First-principles data

| Formula | Space group | System | Functional | Remark | Result |
|---|---|---|---|---|---|
| monoclinic HfO2 | P21/c | Ca on Hf's site next to N on O's site, charge +2, at a 3-fold site of O, C1 symmetry, local vibrational mode: the highest of 2 | RPBE at r2SCAN's lattice | its lab check passed, but had no case like this | ν_harm 1031 cm⁻¹ |
| SiOCH model surface of methylated a-SiO2 (2.8 Si-CH3/nm², 1.4 OH/nm²) | - | reaction [C7H5O2]* + Ru(tmm)(CO)3 → [C7H5O2]Ru(tmm)(CO)2* + CO (Ru(tmm)(CO)3 = tricarbonyl(trimethylenemethane)ruthenium) at a full inhibitor layer of benzoic acid (bound by PhCOOH + OH* → C7H5O2* + H2O; 0.7 per nm²), slab cell with a surface area of 1.45 nm² | rev-vdW-DF2//r2SCAN+rVV10 | not checked against measurements; one patch of a glass that a learned potential made; the slab may have a lower form | reaction energy to the adsorbed products, relative to the separated reactants 1.05 eV; reaction energy to the fully separated products, referenced to the separated reactants 1.06 eV |
| fifth transition state in the aqueous oxidation of the Ge-Sn bond of GeF3-SnH3 (a cluster model of GeSn) by peracetic acid | - | 3 further explicit waters, etchant at 1 mol/L, multistep oxidation; at this point: Ge-O forms and O-O breaks | ωB97M-V/SMD//B3LYP-D4 | - | IAO atomic charge at the Ge centre 1.08 e; IAO-derived partial atomic charge on the Sn being displaced 1.03 e; Ge-O WBO (bond being formed) 0.29 |
| OH-terminated amorphous InGaZnO4 (6.9 OH nm⁻²) | - | Cl atom (in Cl3Ti; bonded to Ti, and to Ga of the surface) of the adsorbed product of the step O-H* + TiCl4 → O-TiCl3* + HCl, adsorbate coverage of 0.86 per nm² | PBEsol ΔSCF on r2SCAN+rVV10 geometries | its lab check passed, but had no case like this; one small patch, and a learned potential made the glass; the surface is metastable, as it has a lower form; the product may have lower forms | Cl 2p3/2 binding energy (referenced to the vacuum level of the adsorbate-free surface, calibrated to one measured line) 204.06 eV |